r2SCAN meta-GGA predicts that the (Sn_{Hf} + Sc_{Hf}) complex in monoclinic HfO2 (space group P21/c, No. 14) has a binding energy (positive if they attract) (Sc_Hf(-1) + Sn_Hf(0) → Sc_Hf–Sn_Hf(-1)) of 0.02 eV and a binding energy (positive if they attract) (Sc_Hf(-1) + Sn_Hf(-2) → Sc_Hf–Sn_Hf(-3)) of -0.26 eV.
HSE06 hybrid DFT predicts that the (Y_{Zr} + Sc_{Zr}) complex in monoclinic ZrO2 has a binding energy (positive if they attract) (Fermi level at mid-gap) of -0.14 eV and a binding energy (positive if they attract) (Fermi level at the conduction band's bottom) of -0.14 eV.
r2SCAN meta-GGA gives the (La_{Al} + Ge_{Al}) complex in alpha-Al2O3 (remark: some electrons of Ge_Al–La_Al(-3) may be the host's own; some electrons of Ge_Al(-3) may be the host's own) a binding energy (positive if they attract) (Ge_Al(-3) + La_Al(0) → Ge_Al–La_Al(-3)) of 0.99 eV.
HSE06 hybrid DFT gives the (S_{O} + Cl_{O}) complex in monoclinic Ga2O3 (remark: Cl_O–S_O(+5) may not be converged; S_O(+4) may not be converged; the host may rearrange around S_O(+4)) a binding energy (positive if they attract) (Fermi level at the host's own trapped hole's level) of -0.84 eV.
r2SCAN meta-GGA gives Y on Hf's site next to interstitial H in HfZrO4 (space group Pc) (an ordered alloy) a binding energy (positive if they attract) (Y_Hf(0) + H_i(+1) → Y_Hf–H_i(+1)) of 0.05 eV, a binding energy (positive if they attract) (Y_Hf(-1) + H_i(+1) → Y_Hf–H_i(0)) of 0.23 eV and a binding energy (positive if they attract) (Y_Hf(-1) + H_i(-1) → Y_Hf–H_i(-2)) of 0.24 eV.